Calculated properties

tetragonal BaTiO3 (P4mm), Se on O's site, on the 1b site with 2 Ti neighbours at a mean 2.05 Å | HSE06 (remark: the perfect host is probably unstable at 0 K; the host's gap is unsure) | (+4/+2) thermodynamic transition level above the valence band edge: 1.25 eV | (+4/+2) thermodynamic transition level below the conduction band edge: 2.09 eV | (+2/0) thermodynamic transition level above the valence band edge: 1.50 eV | (+2/0) thermodynamic transition level below the conduction band edge: 1.85 eV
(2×1)-reconstructed Si₀.₅Ge₀.₅(100) surface with each dimer atom terminated by one hydrogen atom, etch step (*Ge)SiH3 + *Ge-H → *Ge + *Ge + SiH4(g) (SiH4 leaving, with a neighbour's H; once the site has reacted with 2 H2), at the silicon atom originally bound to hydrogen at 1.48, 1.48 and 1.49 Å and to germanium at 2.39 Å, with the 2.39 Å bond being cleaved, 1.22 nm² slab model | rev-vdW-DF2//r²SCAN+rVV10 (remark: r2SCAN+rVV10 missed its lab check on barriers; one random arrangement of the alloy) | reaction barrier height: 1.24 eV
orthorhombic diantimony triselenide (Pnma, No. 62), Te on the Se site, substitutional on Wyckoff letter c (multiplicity 4), antimony coordination number 3, mean neighbour distance 2.87 Å | HSE06 (remark: a charge may not be stable) | (+2/0) thermodynamic transition level above the valence band edge: 0.30 eV | (+2/0) thermodynamic transition level below the conduction band edge: 1.14 eV
MgZn₇Se₈ (F-43m, No. 216), Nb on the Zn site, at the 4b lattice site of an ordered alloy, with 4 selenium neighbours averaging 2.47 Å from the site, atoms exchanged with the pure elemental phases | r²SCAN with HSE06 band edges (remark: not checked against measurements) | formation energy ΔEf with the Fermi level at the center of the bandgap: 1.41 eV | thermodynamically stable charge state at EF = E_VBM + Eg/2: 1 e
gaseous BMe3(NMe3), name: trimethyl(trimethylamine)boron | binary-encounter-Bethe (BEB) theory on Hartree-Fock orbitals with an ωB97M-V threshold (remark: this method missed its lab check) | peak total electron-impact ionisation cross-section: 21.8 Å²
Rh interstitial in a-SiBCN with 8% H, q = +1, mean over supercells | r²SCAN+rVV10 on r²SCAN geometries (remark: not checked against measurements; the glass is a bond-switching model; the guest binds to a flaw of the glass in some cells; charge or spin leaves the guest in some cells; an electronic state is unsure; a saddle is unconfirmed) | Em for migration 10 Å away from the lowest-energy site: 3.26 eV
additional O atom in a-Ti₄₂C₁₇N₄₁, one simulation cell, preferred (lowest-energy) site, with Ti at 1.75 Å, Ti at 1.94 Å and N at 2.55 Å, ZPE neglected | r²SCAN (remark: not checked against measurements; a cell of the glass isn't fully settled; a learned potential made the glass) | incorporation energy per atom at the most stable site (triplet O₂ gas reference): -4.02 eV
hydroxylated α-cristobalite SiO₂(101) with 4.9 single silanols per nm², reaction O-Co(iPr-amd)* + H2 → O-CoH* + HiPr-amd (co-reactant's ligand exchange; following O-H* + Co(iPr-amd)2 → O-Co(iPr-amd)* + HiPr-amd; the grafted Co is bonded to one O and one OH of the surface; iPr-amd = N,N'-diisopropylacetamidinato), cell cross-section 1.63 nm² parallel to the surface | HSE06-D3(BJ)//r²SCAN+rVV10 (remark: not checked against measurements; the reference surface isn't in its lowest form; the reference surface relaxed to a lower form) | ΔE_ads before reaction (negative if bound): -0.08 eV | reaction energy after desorption of the gaseous product, relative to the separated reactants: 1.61 eV | overall reaction energy at the best site found, separated reactants to separated products: 1.43 eV | energy of the adsorbed products relative to the separated reactants, before desorption: -0.13 eV | desorption energy of the gaseous product: 1.74 eV
Cu (Fm-3m), randomly placed In atoms on Cu sites, 25.0 per 100 lattice sites | GGA-PBEsol (remark: the lattice partly rebuilt itself on relaxing; a cell changed shape, which a film might not allow) | DOS at EF: 0.31 states/(eV atom)
diffusion of the pair of substitutional Cl and a vacancy on Si sites in bulk MnP-type NiSi | r²SCAN (remark: not checked against measurements) | activation energy for migration: 1.45 eV
wurtzite gallium mononitride (P6₃mc, No. 186), Fe on the Ga site neighboring P on the N site, charge +1, spin 2, about C3v symmetry, nucleus: Ga with 3 N at 1.92 to 1.93 Å and 1 P at 2.26 Å, 3.71 Å from the atom with the most spin, mean of 3 alike | PBEsol on HSE06 geometries (remark: may be spin-contaminated; the isotropic part lacks core polarization) | isotropic hyperfine parameter a(⁶⁹Ga): 6.11 MHz | anisotropic part (A∥ − a_iso)/2 of the ⁶⁹Ga hyperfine interaction: 2.37 MHz
(0001)-oriented β-Si₃N₄ covered by NH₂ and NH species at respective areal densities of 6.0 and 6.0 per nm², etch step (*N)2(*NH)Si(OH) + HCl(g) → (*N)2(*NH)SiCl + H2O(g) (HCl replacing OH), computational cell spanning 1.50 nm² in the surface plane | transition-state theory on r²SCAN+rVV10 (remark: this method missed its lab check on barriers; a higher saddle may lie on the way; a proton is already shared or passed in the adsorbed state) | decadic logarithm of the barrier-crossing rate constant in s⁻¹ from the adsorbed state at 25 °C: -27.9 | decadic logarithm of the barrier-crossing rate constant in s⁻¹ from the adsorbed state at 250 °C: -10.2 | decadic logarithm of the barrier-crossing rate constant in s⁻¹ from the adsorbed state at 600 °C: -0.7
8-formula-unit BaTiO₃ perovskite supercell with 2 Sr substituted for Ba and 2 Hf for Ti, single quasirandom supercell with Cm symmetry at zero stress | r²SCAN+rVV10 (remark: not checked against measurements) | average length of the bonds to hafnium: 2.063 Å | d_min of Hf bonds: 2.026 Å | effective CN of Hf atoms: 6 | maximum Hf displacement from the ideal position: 0.06 Å | maximum O displacement from the ideal position: 0.09 Å
RhAl (rhodium aluminide) (Pm-3m, No. 221), Zr diffusion by exchange with a vacancy, substituting for Rh, as a complex with a vacant Rh site | PBEsol on r²SCAN geometries (remark: the same calculation in r2SCAN missed its lab check; may not be converged with the cell's size; an upper bound) | extrinsic diffusion activation energy (fixed vacancy concentration): 3.44 eV
amorphous gallium-zinc oxide (1:5 Ga:Zn), Zn atom (bonded to 4 O; 3.22 Å from the defect) at interstitial H (charge -1; as H on metal; nearest metals Zn at 1.7 Å, Ga at 1.8 Å, Zn at 2.2 Å, Zn at 3.0 Å and Zn at 3.1 Å) | LAK on r²SCAN geometries (remark: such values missed their lab check; a learned potential made the glass; usually not the lowest form at this charge) | QCC C_Q for Zn-67: -22.8 MHz
bare Ge(100), with buckled dimers (p(2×2)), surface Ge atom (bonded to 3 Ge, and to S of the adsorbate; 0.5 Å below the adsorbate-free surface's top heavy atom) beside the adsorbed product of the step H2S → SH* + H* (H2S dissociates at a bond to H), coverage 0.78 per nm² | r²SCAN on r²SCAN+rVV10 geometries (remark: the product may have lower forms) | Bader charge on Ge in the ground state: 0.34 e | Q_Bader of Ge (final state, incl. core-hole charge): 0.03 e
(-111) surface of monoclinic HfO₂, hydroxylated with 2.3 terminal and 2.3 bridging OH groups per nm², after exchange of OH for F at 3.1 per nm², recoil ejection of Hf from the surface, kick along the outward normal to the Hf atom, which has 6 Hf-O and 1 Hf-F bonds to the surface and lies 2.01 Å below the highest atom, 1.31 nm² cell at 0 K, one trajectory after a recoil of 24.01 eV, the departing fragment being the kicked atoms with any ligands that hung on them, less any that have broken away | r²SCAN molecular dynamics | restoring force acting on the outgoing fragment, t = 124.3 fs: 1.70 eV/Å | restoring force acting on the outgoing fragment, t = 163.87 fs: -5.43 eV/Å | restoring force acting on the outgoing fragment, t = 193.87 fs: -0.68 eV/Å | restoring force acting on the outgoing fragment, t = 225.98 fs: 4.56 eV/Å
Sc₂O₃ glass, one N2 molecule | r²SCAN on r²SCAN+rVV10 geometries (remark: not checked against measurements; a learned potential made the glass; for the intact gas, which may also react with the glass) | incorporation energy at the lowest-energy site (relative to the isolated gas species, negative if bound, median of 5 supercells): 2.17 eV
clean monoclinic ZrO₂(001) surface, etch step *ZrCl2 + HCl(g) → *ZrCl2-Cl + H (on 1 O), where Cl is shared with Zr (HCl splitting its H-Cl bond; once the site has reacted with 2 HCl), computational cell spanning 1.07 nm² in the surface plane | r²SCAN+rVV10 (remark: not checked against measurements; no saddle was found; the surface is metastable, as it has a lower form) | barrier height above the first point on the reaction path: 0.00 eV
neutral aqueous hydrolysis of ScF₂(H₂O)–OSc(OH)₂(H₂O) (a cluster mimicking Sc₂O₃) at the Sc–O bond, microsolvated by 3 additional waters, hydrolysis in pure water | LC-ωPBE-D3(BJ)/SMD//B3LYP-D4 (remark: this method missed its lab check; includes the metal's uptake of water; the metal may hold too few waters; forms with a further bridge, which can be much lower, were left out) | relative Gibbs energy of the pre-reactive complex (25 °C, separated reactants as zero): -82.7 kJ mol⁻¹ | Gibbs free energy of activation for Sc–O bond cleavage at 25 °C relative to the separated reactants: -36.9 kJ mol⁻¹ | Gibbs free energy of the product complex relative to the separated reactants at 25 °C: -53.6 kJ mol⁻¹
zinc blende gallium monoarsenide, As-on-Ga antisite defect neighboring Be on the Ga site, charge 0, Cs symmetry, local vibrational mode: the 2nd highest of 3 | r²SCAN | mode kinetic energy fraction on the defect Be: 0.93 | mode kinetic energy fraction on As at 2.29 Å from the defect's Be: 0.03 | vibration angle of the defect's Be atom from a ⟨100⟩ direction: 13 degrees
Nb (columbium) (Im-3m, No. 229), migration of the Cr interstitial | r²SCAN | QTAIM charge of Cr in the ground-state configuration: -0.71 e | Cr magnetic moment in the lowest-energy configuration: 0 μ_B | relaxation volume Ω_rel of the lowest-energy state: 18.5 Å^3 | shortest Cr-Nb distance in the lowest-energy state: 2.21 Å
the reaction CH2CCH(CH2)O* → CH2CH(O)CCH* + H* on Rh(100) | RPBE//rev-vdW-DF2 | energy barrier for the surface reaction from the adsorbed initial state: 0.34 eV
amorphous In-Ga-Zn oxide (In:Ga:Zn = 3:1:1), O atom (bonded to 1 In and 2 Ga; 3.04 Å from the defect) at an O vacancy holding two H (charge 0; as two H on metals; the missing O was bonded to 1 In and 2 Ga; nearest metals Ga at 2.0 Å, Ga at 2.2 Å, In at 2.7 Å, In at 3.4 Å and In at 3.6 Å) | r²SCAN (remark: not checked against measurements; a learned potential made the glass; with the core hole its sign may differ) | initial-state chemical shift of the O 1s binding energy from its mean in the defect-free film: 0.52 eV | initial-state ΔBE(O 1s) vs. the same atom without the defect: 0.27 eV